DFT results

At the r2SCAN molecular dynamics level, one impact of a neutral 25 eV Ar atom on H-terminated Si(111) (one H per surface Si atom) (at normal incidence onto a 0 K slab, aimed 0.1 Å from the highest Si, flight line 0.10 Å from H (1.5 Å above the top) and 0.10 Å from Si (at the top), depth below the top host atom, heights above it negative) (remark: one trajectory, not a mean) shows a depth of the projectile (at 35.1 fs) of -1.32 Å, a depth of the projectile (at 46.7 fs) of -0.71 Å, a depth of the projectile (at 112.8 fs) of 0.03 Å, a depth of the projectile (at 195.2 fs) of -0.27 Å, a depth of the projectile (at 273.1 fs) of -2.14 Å and a depth of the projectile (at 308.8 fs) of -3.39 Å.